r2SCAN with HSE06 band edges gives Na on Si's site in 3C-SiC [F-43m] (in the growth that favours it most) (remark: further charges may be stable) a ΔEf(q = +2) with the Fermi energy at the VBM of 6.75 eV, a ΔEf(q = 0) with the Fermi energy at the VBM of 6.32 eV, a ΔEf(q = -1) with the Fermi energy at the VBM of 8.14 eV, a ΔEf(q = -2) with the Fermi energy at the VBM of 10.34 eV and a ΔEf(q = -3) with the Fermi energy at the VBM of 13.05 eV.
r2SCAN with HSE06 band edges gives interstitial O in Ba4RhSbO8 [Cmmm] (in the growth that favours it most) (remark: further charges may be stable) a ΔEf(q = 0) with the Fermi energy at the VBM of 1.96 eV, a ΔEf(q = -1) with the Fermi energy at the VBM of 3.87 eV and a ΔEf(q = -2) with the Fermi energy at the VBM of 5.64 eV.
r2SCAN predicts that a defect pair of a silicon atom occupying a lanthanum lattice site and a hafnium atom occupying a lanthanum lattice site in hexagonal lanthanum oxide (remark: the host may rearrange around Hf_La–Si_La(+4)) has a (2+/4+) defect level above the top of the valence band of -0.17 eV.
r2SCAN+rVV10 with HSE06 band edges predicts that a scandium-site vacancy in ScBiTe₃ [R3m] (at the defect's most favorable μ limit) (remark: further charges may be stable) has a ΔEf(q = +2) with the Fermi energy at the VBM of 1.88 eV, a ΔEf(q = +1) with the Fermi energy at the VBM of 1.46 eV and a ΔEf(q = -3) with the Fermi energy at the VBM of 1.97 eV.